ordered Ga0.6In0.4Bi (I-4m2, no. 119), +2.4% biaxial (100) strain at constant perpendicular cell length | LDA | density of states N(E) averaged over approximately E_F ± 0.2 eV: 0.121 states/eV per atom | strain-induced change in total energy: 11.35 meV atom⁻¹ | mean in-plane stress (negative in compression): 2.136 GPa
HgHfPd (P4/nmm, no. 129) | r²SCAN+SOC | density of states N(E) averaged over approximately E_F ± 0.2 eV: 0.494 states/eV per atom
B19 TiPt, under biaxial strain of +2% in the (001) plane | LDA | density of states N(E) averaged over approximately E_F ± 0.2 eV: 1.112 states/eV per atom | average electron speed at the Fermi level: 3.135 10⁵ m/s
LaCu2Ni3 (P6/mmm, no. 191) | HSE | density of states N(E) averaged over approximately E_F ± 0.2 eV: 0.333 states/eV per atom
HfTaZrSi6 (P2, no. 3) | HSE | density of states N(E) averaged over approximately E_F ± 0.2 eV: 0.215 states/eV per atom
La3As2Te (Immm) | LAK | density of states N(E) averaged over approximately E_F ± 0.2 eV: 0.320 states/eV per atom
HfWSe2Te2 (P3m1) | SCAN | density of states N(E) averaged over approximately E_F ± 0.2 eV: 0.257 states/eV per atom
Ba2CaAl (P4/mmm), on the lattice of Sr2CaAl | HISS+SOC | density of states N(E) averaged over approximately E_F ± 0.2 eV: 0.621 states/eV per atom
NbRh (P4/mmm, no. 123), under biaxial strain of +0.8% in the (100) plane | BEEF-vdW | density of states N(E) averaged over approximately E_F ± 0.2 eV: 0.883 states/eV per atom | average electron speed at the Fermi level: 5.766 10⁵ m/s | strain-induced change in total energy: 2.134 meV atom⁻¹ | mean in-plane stress (negative in compression): 3.097 GPa
BaSrZn (P4/mmm, no. 123), lattice parameters set to BaCaZn values | GGA-PBEsol | density of states N(E) averaged over approximately E_F ± 0.2 eV: 0.877 states/eV per atom | Drude plasma energy ħω_p averaged over directions: 3.495 eV | ħω_p,ab: 3.795 eV | free-carrier plasma energy in the c direction: 2.799 eV | orientationally averaged ρλ figure of merit: 17.49 10⁻¹⁶ Ω m² | resistivity–mean free path product in the basal plane: 14.77 10⁻¹⁶ Ω m²
Nb3Ni2 (I4/mmm, no. 139) | r²SCAN+SOC | density of states N(E) averaged over approximately E_F ± 0.2 eV: 0.875 states/eV per atom
Sc3Te (Cmcm, no. 63), lattice parameters set to Sc3Se values | rMS-RPBEl | density of states N(E) averaged over approximately E_F ± 0.2 eV: 0.996 states/eV per atom
D022 NbPd3 | LDA (VWN) | density of states N(E) averaged over approximately E_F ± 0.2 eV: 0.482 states/eV per atom | average electron speed at the Fermi level: 4.491 10⁵ m/s
NbTi2Ru (P4/mmm) | rev-vdW-DF2 | density of states N(E) averaged over approximately E_F ± 0.2 eV: 0.921 states/eV per atom | average electron speed at the Fermi level: 4.057 10⁵ m/s
Sn2AsSe (R-3m) | WC | density of states N(E) averaged over approximately E_F ± 0.2 eV: 0.559 states/eV per atom | average electron speed at the Fermi level: 6.838 10⁵ m/s
CaIrSn (P4/nmm, no. 129), +3% biaxial (001) strain at constant perpendicular cell length | optB86b-vdW | density of states N(E) averaged over approximately E_F ± 0.2 eV: 0.636 states/eV per atom
CdHg2MnS4 (Cm) | GGA-PBEsol (remark: not the ground state) | density of states N(E) averaged over approximately E_F ± 0.2 eV: 0.041 states/eV per atom | spin polarisation of the electronic states near the Fermi level: 81.61 % | largest local spin magnetic moment μ_spin: 4.135 Bohr magnetons
NiLi3 (P4/mmm, no. 123), lattice parameters set to NiAu3 values | GGA-PBEsol | density of states N(E) averaged over approximately E_F ± 0.2 eV: 0.498 states/eV per atom | average electron speed at the Fermi level: 5.184 10⁵ m/s | Drude plasma energy ħω_p averaged over directions: 5.319 eV | ħω_p,ab: 5.535 eV | free-carrier plasma energy in the c direction: 4.860 eV | orientationally averaged ρλ figure of merit: 10.75 10⁻¹⁶ Ω m²
Mg4LaY (F-43m) | WC | density of states N(E) averaged over approximately E_F ± 0.2 eV: 1.068 states/eV per atom
Hf2ZrN (Cmmm, no. 65) | LDA | density of states N(E) averaged over approximately E_F ± 0.2 eV: 0.458 states/eV per atom | average electron speed at the Fermi level: 3.811 10⁵ m/s
TiAuZnAl (Pmmm), on the lattice of TiAuZnGa | r²SCAN | density of states N(E) averaged over approximately E_F ± 0.2 eV: 0.502 states/eV per atom | average electron speed at the Fermi level: 4.833 10⁵ m/s
TiNbGe2Si2 (F222, no. 22) | HSE | density of states N(E) averaged over approximately E_F ± 0.2 eV: 0.216 states/eV per atom
ordered Cs0.5Rb0.5HgBi (P4mm, no. 99) | r²SCAN | density of states N(E) averaged over approximately E_F ± 0.2 eV: 0.359 states/eV per atom
TaTi4C5 (I4/m, no. 87) | MS-PBEl | density of states N(E) averaged over approximately E_F ± 0.2 eV: 0.201 states/eV per atom